Computed values

## parascandolaite (potassium magnesium fluoride), neutral Li_{i} center, 40-atom simulation cell, with respect to the elemental phases
AM05 results
remark: doubtful: it includes the strain energy of another functional's geometry
formation energy: 3.4 eV

## ordered Zr0.2Ti0.8N (C2/m), neutral Va_{N} center (next to 6 Ti), 30-atom simulation cell, with respect to the elemental phases
r2SCAN+D3(BJ) results
remark: doubtful: it includes the strain energy of another functional's geometry
formation energy: 3.4 eV

## ordered PtSe1.5Te0.5, neutral Va_{Te} center in a sheet, 24-atom simulation cell, with respect to the elemental phases
DFT (PBE) results
formation energy: 1.7 eV

## rock-salt titanium nitride (Fm-3m), neutral Va_{Ti} center, 32-atom simulation cell, Ti-rich chemical potentials
DFT-LDA results
remark: doubtful: it includes the strain energy of another functional's geometry
formation energy: 4.5 eV

## ordered SnS0.5Se1.5 (P3m1), neutral S_{Sn} center (next to 6 Se), 24-atom simulation cell, with respect to the elemental phases
r2SCAN+D3(BJ) results
remark: doubtful: it includes the strain energy of another functional's geometry
formation energy: 2.6 eV

## Pb3 S3 Se1 Sn3 Te2 (Cm), neutral S_{Pb} center (site 2 of 2), 36-atom simulation cell, with respect to the elemental phases
DFT (PBEsol) results
formation energy: 1.7 eV

## Sn3GeSi2N8 (Pm), neutral Sn-on-Si antisite (site 2 of 2), 28-atom cell, from the pure elements
DFT (PBEsol) results
formation energy: 3.3 eV

## ordered In0.2Ga0.8As (Cm), neutral In_{Ga} center (site 2 of 4), 30-atom simulation cell, with respect to the elemental phases
DFT (r2SCAN) results
remark: doubtful: it includes the strain energy of another functional's geometry
formation energy: 0.0 eV

## ordered Sn0.375Si0.125Ge0.5 (P3m1), neutral Va_{Ge} center (site 3 of 4), 32-atom simulation cell, with respect to the elemental phases
DFT (PBE) results
formation energy: 1.4 eV

## B2 TiZn (Pm-3m), neutral Va_{Ti} center, 32-atom simulation cell, Zn-rich chemical potentials
revTPSS results
remark: doubtful: it includes the strain energy of another functional's geometry
formation energy: 2.0 eV

## ordered Mg0.5Zn0.5O (P3m1), neutral Va_{Mg} center (site 2 of 3), 36-atom simulation cell, with respect to the elemental phases
DFT (PBEsol) results
formation energy: 8.5 eV

## Al1 Mg7 (P-6m2), neutral Va_{Al} center, 48-atom simulation cell, Al-rich chemical potentials
LAK results
remark: doubtful: it includes the strain energy of another functional's geometry
formation energy: 0.6 eV